A complex of substitutional As and an interstitial C atom (As_Si–C_i) in Si-I (charge 0, spin 1/2, about Cs symmetry, nucleus: Si with 1 C at 1.86 Å and 3 Si at 2.32 to 2.43 Å, 1.86 Å from the atom with the most spin) was studied in PBEsol on HSE06 geometries (remark: sensitive to the k-mesh; the isotropic part lacks core polarization), where its isotropic part of the ²⁹Si hyperfine tensor equals 16.0 MHz and its b(²⁹Si) (A∥ = a + 2b) equals 0.42 MHz.